First-principles data

* MoC (P-6m2), Na migration by the vacancy mechanism, on Mo's site, paired with a vacancy of Mo, rich limits set by the pure elements or spontaneous vacancies, ignoring other compounds: PBEsol on r2SCAN geometries (remark: the same calculation in r2SCAN missed its lab check; diffusion in real samples may be far faster) activation energy of diffusion with equilibrium vacancies (Mo-rich) 8.68 eV, activation energy of diffusion with equilibrium vacancies (C-rich) 8.23 eV
* RuTi (Pm-3m, no. 221), chromium diffusion by exchange with a vacancy, on Ru's site, paired with a vacancy of Ru, rich limits set by the pure elements or spontaneous vacancies, ignoring other compounds: PBEsol on r2SCAN geometries (remark: the same calculation in r2SCAN missed its lab check; an upper bound; diffusion in real samples may be far faster) activation energy of diffusion with equilibrium vacancies (Ru-rich) 6.96 eV, activation energy of diffusion with equilibrium vacancies (Ti-rich) 5.45 eV
* TiN (Fm-3m, no. 225), tin diffusion by exchange with a vacancy, on N's site, paired with a vacancy of N, rich limits set by the pure elements or spontaneous vacancies, ignoring other compounds: r2SCAN (remark: this method missed its lab check; diffusion in real samples may be far faster) activation energy of diffusion with equilibrium vacancies (Ti-rich) 2.84 eV, activation energy of diffusion with equilibrium vacancies (N-rich) 5.06 eV
* Ni2Si (Pnma), Be migration by the vacancy mechanism, on Ni's site, paired with a vacancy of Ni, axes b < a < c, rich limits set by the pure elements or spontaneous vacancies, ignoring other compounds: PBEsol on r2SCAN geometries (remark: the same calculation in r2SCAN missed its lab check; diffusion in real samples may be far faster) activation energy of diffusion with equilibrium vacancies (Ni-rich) 2.45 eV, activation energy of diffusion with equilibrium vacancies (Si-rich) 1.51 eV
* HfC (Fm-3m, no. 225), indium diffusion by exchange with a vacancy, on Hf's site, paired with a vacancy of Hf, rich limits set by the pure elements or spontaneous vacancies, ignoring other compounds: optB86b-vdW on r2SCAN geometries (remark: the same calculation in r2SCAN missed its lab check; a lower resting form isn't counted; a lower path may be missing; diffusion in real samples may be far faster) activation energy of diffusion with equilibrium vacancies (Hf-rich) 11.64 eV, activation energy of diffusion with equilibrium vacancies (C-rich) 10.22 eV
* TiSi2 (Cmcm, no. 63), aluminum diffusion by exchange with a vacancy, on Si's site, paired with a vacancy of Si, axes a < c < b, rich limits set by the pure elements or spontaneous vacancies, ignoring other compounds: r2SCAN (remark: this method missed its lab check; diffusion in real samples may be far faster) activation energy of diffusion with equilibrium vacancies (Ti-rich) 0.92 eV, activation energy of diffusion with equilibrium vacancies (Si-rich) 1.63 eV
* Re (P63/mmc, no. 194), lanthanum diffusion by exchange with a vacancy, on Re's site, paired with a vacancy of Re: RPBE on r2SCAN geometries (remark: the same calculation in r2SCAN missed its lab check on differences between solutes; may not be converged with the cell's size) activation energy of diffusion with equilibrium vacancies 3.71 eV, activation energy of diffusion at a fixed vacancy concentration 0.58 eV
* Ag (Fm-3m, no. 225), copper diffusion by exchange with a vacancy, on Ag's site, paired with a vacancy of Ag: RPBE on r2SCAN geometries (remark: the same calculation in r2SCAN missed its lab check on differences between solutes) activation energy of diffusion with equilibrium vacancies 1.18 eV, activation energy of diffusion at a fixed vacancy concentration 0.55 eV
* MoP (P-6m2, no. 187), bismuth diffusion by exchange with a vacancy, on P's site, paired with a vacancy of P, rich limits set by the pure elements or spontaneous vacancies, ignoring other compounds: RPBE on r2SCAN geometries (remark: the same calculation in r2SCAN missed its lab check; diffusion in real samples may be far faster) activation energy of diffusion with equilibrium vacancies (Mo-rich) 3.81 eV, activation energy of diffusion with equilibrium vacancies (P-rich) 5.07 eV
* TaN (P-6m2, no. 187), iron diffusion by exchange with a vacancy, on N's site, paired with a vacancy of N, rich limits set by the pure elements or spontaneous vacancies, ignoring other compounds: PBEsol on r2SCAN geometries (remark: the same calculation in r2SCAN missed its lab check; may not be converged with the cell's size; a lower path may be missing; diffusion in real samples may be far faster) activation energy of diffusion with equilibrium vacancies (Ta-rich) 3.78 eV, activation energy of diffusion with equilibrium vacancies (N-rich) 6.45 eV
* WSi2 (I4/mmm), Fe migration by the vacancy mechanism, on W's site, paired with a vacancy of W, rich limits set by the pure elements or spontaneous vacancies, ignoring other compounds: r2SCAN (remark: this method missed its lab check; may not be converged with the cell's size; an upper bound; diffusion in real samples may be far faster) activation energy of diffusion with equilibrium vacancies (W-rich) 10.24 eV, activation energy of diffusion with equilibrium vacancies (Si-rich) 9.30 eV
* CoSi2 (Fm-3m, no. 225), indium diffusion by exchange with a vacancy, on Si's site, paired with a vacancy of Si, rich limits set by the pure elements or spontaneous vacancies, ignoring other compounds: PBEsol on r2SCAN geometries (remark: the same calculation in r2SCAN missed its lab check; may not be converged with the cell's size; diffusion in real samples may be far faster) activation energy of diffusion with equilibrium vacancies (Co-rich) 2.60 eV, activation energy of diffusion with equilibrium vacancies (Si-rich) 3.47 eV
* Ru2Al3 (I4/mmm), K migration by the vacancy mechanism, on Al's site, paired with a vacancy of Al, rich limits set by the pure elements or spontaneous vacancies, ignoring other compounds: PBEsol on r2SCAN geometries (remark: the same calculation in r2SCAN missed its lab check; an upper bound; diffusion in real samples may be far faster) activation energy of diffusion with equilibrium vacancies (Ru-rich) 2.97 eV, activation energy of diffusion with equilibrium vacancies (Al-rich) 4.09 eV